Calculated properties

[HSE06@PBE] PtPdSe3S (P2_1), -3% uniaxial strain along [010]: calculated energy gap = 1.28 eV
[PBEsol] Mn3Ru3In2C2 (P-4m2): mean atomic volume = 12.6 A^3/atom
[r2SCAN] ordered Hf0.5Ti0.5O2 (P-4m2), at 3 GPa (remark: doubtful): orientationally averaged effective hole mass (harmonic average) = 1.202 m_e
[PBE] Cu2HN (R3m): ΔEf = 0.56 eV per atom
[LDA] IrPtGa6 (P-6m2), at 4 GPa: near-Fermi-level density of states (DOS, window half-width ≈ 0.2 eV) = 0.351 states/eV per atom
[PET-OMAD-S (machine-learned potential)] GaBSb2 (R3m): ΔEf = 0.27 eV per atom
[PBEsol] aluminium nitride (AlN) (P6_3/mmc), started as P63/mmc: theoretical density = 3.903 g/cc, average nearest-neighbor distance = 2.062 Å, unit cell dimension a = 2.827 Å, cell length c = 5.039 Å, minimum pair distance r_min around Al sites = 2.062 Å; vs lab value: AlN (P63mc): density = 3.3 g/cm³ (ceramic, 99% purity)
[rigid-ion Morse (force field)] ordered SrZr0.5Ti0.5O3 (I4/m), -1.5% biaxial strain in the (110) plane: strain energy Es = 6.078 meV per atom, average of the two in-plane principal stresses (tension taken as positive) = -5.106 GPa